r2SCAN meta-GGA gives RbAu3Tl4 [P4/mmm] a density of states at the Fermi energy of 0.41 per eV per atom.

r²SCAN shifted to the HSE06 gap gives Nb2O3 [R-3] a refractive index extrapolated to infinite wavelength of 4.14, a high-frequency dielectric constant of 17.1, a refractive index at 589 nm of 3.23, a long-wavelength birefringence of 1.366, a Δn at 589 nm of 0.030 and a photon energy at which the direct absorption coefficient reaches 1 μm⁻¹ of 0.62 eV.

r2SCAN meta-GGA predicts that Mn2B3 [Cmcm] has a stiffness coefficient c11 of 246 GPa, a stiffness coefficient c12 of 63.1 GPa, a stiffness coefficient c13 of 58.8 GPa, a stiffness coefficient c22 of 448 GPa, a stiffness coefficient c23 of 85.0 GPa and a stiffness coefficient c33 of 513 GPa.

r²SCAN+rVV10 predicts that Cs2Sr2BiAs [P4mm] has a magnitude of CQ(Bi) of 139 MHz, a highest Bi NQR frequency of 23.2 MHz, an EFG tensor eigenvalue Vzz for As of 1.85 ×10²¹ V/m², an EFG asymmetry parameter η at the As site of 0.00, a magnitude of CQ(As) of 13.9 MHz and a highest As NQR frequency of 6.97 MHz.

r2SCAN meta-GGA predicts that Ni4RhPd4 [I4/mmm] has a magnetisation μ0M of 0.59 T and an electron spin polarisation at εF of -73 %.

r²SCAN+rVV10 gives cubic Rb2Te a stiffness coefficient c11 of 20.9 GPa, a stiffness coefficient c12 of 9.7 GPa and a stiffness coefficient c44 of 5.1 GPa.

r2SCAN meta-GGA gives ThAuSi [P-6m2] (remark: metallic, and in good metals electrons carry most of the heat) a B/G ratio of 1.96, a speed of longitudinal sound waves of 4.37 km s⁻¹, a transverse speed of sound of 2.41 km s⁻¹, an average elastic wave velocity vm of 2.68 km s⁻¹, a Debye temp. of 284 K and a glass limit of κ_lat of 0.65 W m-1 K-1.

r2SCAN meta-GGA gives ZrMn12 [C2] a volume dependence of the magnetic moment, ∂ln m/∂ln V of 0.93 and a bulk modulus of 67.3 GPa.

r2SCAN meta-GGA gives Ca2ReN3 [C2/c] an electronic density of states N(EF) with SO coupling of 0.09 per eV per atom.

r²SCAN+rVV10 gives KNa2Sn2Br7 [Imm2] an average electron effective mass of 0.27 m₀.

r²SCAN with spin–orbit coupling predicts that ThRhBi [F-43m] has a SO split-off energy of 0.39 eV, a spin splitting ΔEVB of 7 meV and a conduction-band spin splitting of 0.00 meV.

r2SCAN meta-GGA predicts that Ti4MnIr3 [I4/mmm] has an average volume of titanium atoms by Bader partitioning of 9.0 Å³, an average volume of manganese atoms by Bader partitioning of 14.0 Å³ and an average volume of iridium atoms by Bader partitioning of 21.8 Å³.